As substituting for P (next to 2 Hf and 4 Zr) in HfZr3P4 (space group Pm-3m) (1 in 16) was studied in HISS, where its DOS near E_F (about ±0.4 eV) equals 0.344 states/eV per atom.

A neutral native Ti interstitial in tetragonal TiPt₅P (space group P4/mmm) (28-atom host supercell, chemical potentials taken from the elemental phases) was studied in hybrid DFT (HSE06) (remark: doubtful: it includes the strain energy of another functional's geometry), where its formation energy equals 2.37 eV.

B1 KCl was studied in DFT (LDA), where its G_H equals 11.81 GPa, its polycrystalline Young's modulus (Hill) equals 30.48 GPa, its single-crystal elastic constant C11 equals 59.35 GPa, its single-crystal elastic constant C12 equals 6.76 GPa, its single-crystal elastic constant C44 equals 6.44 GPa and its Poisson's ratio from the Hill-averaged bulk and shear moduli equals 0.291. As measured, it has a shear modulus of 9.59 GPa (rock salt, single crystal, 298 K, Hill average of single-crystal elastic constants, ultrasonic pulse), a Young's modulus of 24 GPa (single crystal, 298 K, forged), a C11 of 40.32 GPa (single crystal), a C12 of 7.04 GPa (single crystal, 298 K), a C44 of 6.25 GPa (rocksalt) and a Poisson's ratio of 0.278 (rock salt, 295 K, Hill average from single-crystal elastic constants, ultrasonic pulse).

A two-dimensional (2D) nanosheet of monoclinic BiAs₃S₆ (space group P2₁/m) (2 layers thick) was studied in DFT (LDA), where its CBM depth below vacuum equals 4.52 eV.

Within DFT (LDA), the (001) surface of IrN2 (space group P21/c) (6.9 Å film) (remark: doubtful) is found to have an E_vac − E_F of 4.72 eV.

A neutral Se vacancy (next to 2 Pd and 1 Sn) in a sheet of PdSnSe4 (36-atom cell) was studied in HSEsol (remark: doubtful), where its calculated largest energy gap near the Fermi level equals 0.470 eV and its calculated E_LUMO − E_HOMO equals 0.470 eV.

Within DFT (PBEsol), tetragonal Pb₃SnSe₄(100) (space group I4/mmm) (t_film = 15.2 Å) is found to have a VBM depth below vacuum of 4.14 eV.

tetragonal VAu₃(101) (space group P4/nmm) (t_film = 9.1 Å) was studied in DFT (PBEsol), where its surface energy σ equals 1.42 J/m2.

Within SevenNet-0 (machine-learned potential), trigonal LaAgS₂O₈ (space group P3̄m1) is found to have a single-crystal elastic constant C44 of 1.64 GPa and a Poisson's ratio from the Hill-averaged bulk and shear moduli of 0.445.

tetragonal Ba₂CuGe₂O₇ (space group P4̄2₁m) was studied in hybrid DFT (HSE06), where its largest local magnetic moment (spin contribution) equals 0.770 μ_B.

Sc4P3S (space group Cmmm) was studied in r2SCAN+SOC, where its calculated E_g equals 0.00 eV.

Within r2SCAN+rVV10, tetragonal Ni₂HfGe₂(100) (space group P4/nmm) (t_film = 5.6 Å) is found to have a calculated E_g of 0.00 eV.

Within PBEsol+D3, rhombohedral Rb₄SSe(112̄0) (space group R3̄m) (t_film = 8.3 Å) (remark: doubtful: it includes the strain energy of another functional's geometry) is found to have a surface energy σ of 0.42 J/m2.

orthorhombic PdPt₄Ag₃ (space group Amm2) was studied in DFT (r2SCAN), where its density equals 15.87 g/cm³, its mean nearest-neighbor separation equals 2.747 angstrom, its a equals 2.780 angstrom, its lattice parameter b equals 16.12 angstrom, its lattice parameter c equals 5.651 angstrom and its average distance from Pt to its 12 nearest neighbors equals 2.811 angstrom.

Within HISS, tetragonal Ru₂Co₂CuAl₅(110) (space group P4/mmm) (t_film = 8.4 Å) is found to have an E_vac − E_F of 4.88 eV.

Within r2SCAN+D3(BJ)-ATM, a two-dimensional (2D) nanosheet of monoclinic USbAsO₆ (space group Cm) (2 layers thick) (remark: doubtful) is found to have a VBM depth below vacuum of 5.72 eV.